Computed values

Task: estimate the DFT-PBEsol result for IrMoSi (Pnma).
Answer: mean atomic volume 14.0 Å³ per atom